{"compound": "an O vacancy with added H near the interface of amorphous HfO2 on amorphous In2O3", "system": "2.0 Å into the amorphous HfO2 from interface 1", "method": "DFT (r2SCAN)", "remark": "one site in one model; the passivant doesn't stay bonded at the defect; this method missed its lab check", "O-H bond length (charge state +3) [Å]": 1.055, "harmonic O-H stretch wavenumber (charge state +3) [cm-1]": 2048, "anharmonic O-H stretch wavenumber (charge state +3) [cm-1]": 1367, "harmonic O-D stretch wavenumber (charge state +3) [cm-1]": 1491, "anharmonic O-D stretch wavenumber (charge state +3) [cm-1]": 1023}